DFT results

| compound | space group | case | method | remark | result |
|---|---|---|---|---|---|
| Cs2ZnCl2Br2 | I4/mmm | - | r²SCAN | - | mean atomic volume 33 Å3/atom |
| YScPt2Sb2 | P-4m2 | - | LDA | - | mean atomic volume 21 Å3/atom |
| AuSb | Cmcm | - | HSE | doubtful: it relaxed to a cell whose proportions differ from the given one's by over 8% | mean atomic volume 25 Å3/atom |
| B3N2P | Imm2 | -1.5% biaxial strain parallel to (100), zero out-of-plane strain | SCAN+rVV10 | - | calculated band gap 1.0 eV |
| W2IrRh | P4/mmm | - | r2SCAN+SOC | - | mean atomic volume 15 Å3/atom |
| Lu2Rh2Sb | Immm | - | GGA-PBEsol | - | electrical resistivity at 300 K 31 micro-ohm cm |
| ordered In0.75Al0.25As0.5Sb0.5 | P3m1 | - | PET-OMat-S (machine-learned potential) | without LO-TO splitting | maximum zone-center phonon frequency (no LO-TO splitting) 321 1/cm |
| Ca4AsSbO | I4mm | +1.6% isotropic strain within the (100) plane | r²SCAN | - | mean atomic volume 25 Å3/atom |
| ordered Ti2BiSb2.5As0.5 | Amm2 | -1.2% isotropic strain within the (010) plane | r²SCAN | - | longest center-to-vertex distance in the Bi coordination polyhedron 3.001 angstrom; out-of-plane strain ε_⊥ for the (010) orientation 0.784 % |
| TaVC2 | Pmmn | - | MACE-MPA-0 (machine-learned potential) | - | mean atomic volume 10 Å3/atom |
| TaMo3N4 | P-3m1 | - | HSE12s | - | mean density of states in a window of roughly ±0.2 eV centred on E_F 0.271 states/eV per atom |
| Fr2Ag3I2Br3 | C2/m | - | r2SCAN+SOC | - | formation energy per atom -1.1 eV per atom |
| V2AlZn5 | C222 | - | PET-OMat-S (machine-learned potential) | - | mean atomic volume 15 Å3/atom |
| Au2AgSn | I-4m2 | - | MACE-MPA-0 (machine-learned potential) | - | G_H 9.13 GPa; E_Hill 26.45 GPa; stiffness matrix element C11 96.52 GPa; stiffness matrix element C12 82.01 GPa; stiffness matrix element C13 78.82 GPa; stiffness matrix element C33 108.0 GPa |
| Cd2Mg3SSe4 | R3m | - | GGA-PBEsol | - | reciprocal of the direction-averaged inverse hole effective mass 0.425 mₑ |
| Ni6SnAs | P4/mmm | - | r²SCAN | - | electrical resistivity at 300 K 32 micro-ohm cm |